Computed values

r²SCAN-D4//ωB97X-D3(BJ) run on Si(NH3)⁺ formation from gas-phase SiCl(NH3) (e⁻ + SiCl(NH3) → Si(NH3)⁺ + Cl + 2e⁻) (remark: not checked against measurements) finished: reaction threshold energy from thermochemistry at 0 K = 10.91 eV
HSE06-D3//r²SCAN+rVV10 run on H2O2 adsorbed on chlorinated rutile TiO2(110), with 2.6 terminal Cl and 2.6 bridging Cl per nm², coverage 0.87 per nm², reacted: split into OH (on Ti) and OH (on Cl), 1 O-O bond opened (remark: not checked against measurements; depends on the slab's thickness; other products may be lower) finished: adsorption energy with surface reaction, referenced to the gas-phase molecule (exothermic negative) = -2.01 eV
r²SCAN-D4//ωB97X-D3(BJ) run on exchange reaction MoO2F2(g) + AlI3(g) → MoO2FI(g) + AlFI2(g) (remark: not checked against measurements) finished: H(products) − H(reactants) at 298 K = -31.7 kJ/mol
r²SCAN+rVV10 run on columnar-ordered Sc-substituted wurtzite GaN (Sc on 16.7% of cation sites, filled columns parallel to the c axis), unstressed, Ga40Sc8N48 simulation cell, collective (uniform) polarization switching through a layered hexagonal intermediate structure (remark: this method missed its lab check; real films switch at far lower fields) finished: intrinsic coercive field from max. dE/dP along the path, forward switching = 33.8 MV/cm, backward intrinsic coercive field (maximum-slope estimate from the switching path) = 33.9 MV/cm
LAK on r²SCAN geometries run on cubic SiC (3C, F-43m) with 3.7% of the silicon atoms replaced by antimony (1.8×10²¹ cm⁻³), periodic dopants in the neutral charge state, lattice vectors of the r2SCAN-relaxed undoped host, spin-orbit effects omitted (remark: the same calculation in HSE06 missed its lab check) finished: rigid-band electron optical effective mass of the undoped host at equal carrier density = 0.388 m_0, unscreened plasma frequency ħω_p (rigid-band model of the undoped host, same electron density) = 2.52 eV
rev-vdW-DF2 run on the reaction Al(CH3)3Cl* + TiCpCl2* → Ti(CH3)CpCl2* + Al(CH3)2Cl* on Al-terminated γ-TiAl(110) (remark: this method missed its lab check; a lower minimum lies just before the saddle; only an estimate, as no saddle converged) finished: reaction barrier referenced to the separately adsorbed reactants = 1.54 eV
HSE06 on r²SCAN geometries run on amorphous InGaZnO4, O atom (bonded to 1 Ga and 3 Zn; 2.65 Å from the defect) at an O vacancy holding one H (charge -1; as H on metal; the missing O was bonded to 2 In and 2 Zn; nearest metals Zn at 1.6 Å, Zn at 2.2 Å, In at 2.3 Å, In at 2.6 Å and Zn at 3.1 Å) (remark: such values missed their lab check; a learned potential made the glass; it may ionize in a larger cell; metals trap two of the electrons, and in HSE06 such forms are almost never as stable as charge +1; includes a lasting rearrangement of the glass) finished: ¹⁷O NMR quadrupolar coupling parameter C_Q = 2.66 MHz
ωB97M-V//ωB97X-D3(BJ) run on gas-phase dissociative ionization e⁻ + GeMe(NH2)2 → Ge(NH2)2 + CH3⁺ + 2 e⁻ (remark: not checked against measurements) finished: reaction threshold energy from thermochemistry at 0 K = 10.71 eV